First-principles data

transition-state theory on HSE06-D3(BJ)//r2SCAN+rVV10 run on a-Al2O3 with a surface OH coverage of 7.2 per nm², reaction C7H18NO3Si* + H* → C7H19NO3Si at a full inhibitor layer of (3-aminopropyl)triethoxysilane (bound by APTES + H* → SiC7H18NO2* + C2H6O; 0.9 per nm²), surface cell area 1.11 nm² (remark: r2SCAN+rVV10 missed its lab check on layers' densities and losses; one patch of a glass that a learned potential made; the slab has a lower form) finished: Arrhenius activation energy for the forward reaction (250 °C) = 0.73 eV, 250 °C rate constant in the forward direction, as log10(k/s⁻¹) = 6.1, log10 kr (reverse reaction, kr in s⁻¹) at 250 °C = 11.4, activation energy from the local Arrhenius slope for gaseous product desorption at 250 °C = 1.96 eV, log10(k_des/s⁻¹) of the gaseous product at 250 °C = 0.8
transition-state theory on optB88-vdW//r2SCAN+rVV10 run on 0.25 ML O(hcp)/Ru(0001) in the (2×2) phase, reaction C3H9Si* → CH3* + C2H6Si* at a full inhibitor layer of (dimethylamino)trimethylsilane (bound by SiMe3(NMe2) → SiC3H9* + C2H6N*; 1.1 per nm²), surface cell area 1.76 nm² (remark: r2SCAN+rVV10 missed its lab check on layers' densities and losses; with estimated vibrations) finished: Arrhenius activation energy for the forward reaction (250 °C) = 1.14 eV, 250 °C rate constant in the forward direction, as log10(k/s⁻¹) = 1.9, lg(rf / s⁻¹) per site, reverse reaction excluded, T = 250 °C = 1.9
transition-state theory on optB88-vdW//r2SCAN+rVV10 run on clean W(110), reaction C4H11Si* → C4H9* + H2Si* at a full inhibitor layer of butylsilane (bound by SiH3(nBu) → SiC4H11* + ½ H2; 4.7 per nm²), surface cell area 1.48 nm² (remark: r2SCAN+rVV10 missed its lab check on layers' densities and losses; a higher saddle may lie on the way; with estimated vibrations) finished: Arrhenius activation energy for the forward reaction (250 °C) = 2.04 eV, 250 °C rate constant in the forward direction, as log10(k/s⁻¹) = -6.2, lg(rf / s⁻¹) per site, reverse reaction excluded, T = 250 °C = -6.2
transition-state theory on rev-vdW-DF2//r2SCAN+rVV10 run on clean Cu(100), reaction C5H14NSi* → CH2* + C4H12NSi* at a full inhibitor layer of (dimethylamino)trimethylsilane (bound by SiMe3(NMe2) → SiC5H14N* + ½ H2; 2.0 per nm²), surface cell area 1.01 nm² (remark: r2SCAN+rVV10 missed its lab check on layers' densities and losses; an unconfirmed saddle; with estimated vibrations) finished: Arrhenius activation energy for the forward reaction (250 °C) = 1.04 eV, 250 °C rate constant in the forward direction, as log10(k/s⁻¹) = 3.5, lg(rf / s⁻¹) per site, reverse reaction excluded, T = 250 °C = 3.4
transition-state theory on optB88-vdW//r2SCAN+rVV10 run on pristine TiN(100), reaction C2H5O* → C2H5* + O* at a full inhibitor layer of ethanol (bound by EtOH → C2H5O* + ½ H2; 6.7 per nm²), surface cell area 1.78 nm² (remark: r2SCAN+rVV10 missed its lab check on layers' densities and losses; with estimated vibrations) finished: Arrhenius activation energy for the forward reaction (250 °C) = 1.84 eV, 250 °C rate constant in the forward direction, as log10(k/s⁻¹) = -3.9, lg(rf / s⁻¹) per site, reverse reaction excluded, T = 250 °C = -3.9
transition-state theory on HSE06-D3(BJ)//r2SCAN+rVV10 run on a-HfO2 with a surface OH coverage of 6.7 per nm², reaction C8H17S* + H* → OctSH at a full inhibitor layer of 1-octanethiol (bound by OctSH + OH* → C8H17S* + H2O; 4.2 per nm²), surface cell area 1.19 nm² (remark: r2SCAN+rVV10 missed its lab check on layers' densities and losses; one patch of a glass that a learned potential made) finished: Arrhenius activation energy for the forward reaction (250 °C) = 0.54 eV, 250 °C rate constant in the forward direction, as log10(k/s⁻¹) = 8.2, log10 kr (reverse reaction, kr in s⁻¹) at 250 °C = 5.3, activation energy from the local Arrhenius slope for gaseous product desorption at 250 °C = 1.33 eV, log10(k_des/s⁻¹) of the gaseous product at 250 °C = 7.2
transition-state theory on rev-vdW-DF2//r2SCAN+rVV10 run on a-WO3 with 4.1 OH/nm² (W native oxide model), reaction C6H11O* + H* → C6H12O at a full inhibitor layer of 3-hexyne (bound by hexyne + H* → C6H11*; 2.7 per nm²), surface cell area 1.46 nm² (remark: r2SCAN+rVV10 missed its lab check on layers' densities and losses; one patch of a glass that a learned potential made) finished: Arrhenius activation energy for the forward reaction (250 °C) = 1.62 eV, 250 °C rate constant in the forward direction, as log10(k/s⁻¹) = -3.0, log10 kr (reverse reaction, kr in s⁻¹) at 250 °C = 1.6, activation energy from the local Arrhenius slope for gaseous product desorption at 250 °C = 1.28 eV, log10(k_des/s⁻¹) of the gaseous product at 250 °C = 6.9
transition-state theory on rev-vdW-DF2//r2SCAN+rVV10 run on bare Co(0001), reaction C6H17N2Si* → CH2* + C5H15N2Si* at a full inhibitor layer of bis(dimethylamino)dimethylsilane (bound by SiMe2(NMe2)2 → SiC6H17N2* + ½ H2; 0.7 per nm²), 1.47 nm² cell (remark: r2SCAN+rVV10 missed its lab check on layers' densities and losses; with estimated vibrations) finished: Arrhenius activation energy for the forward reaction (250 °C) = 0.11 eV, 250 °C rate constant in the forward direction, as log10(k/s⁻¹) = 11.9, lg(rf / s⁻¹) per site, reverse reaction excluded, T = 250 °C = 11.8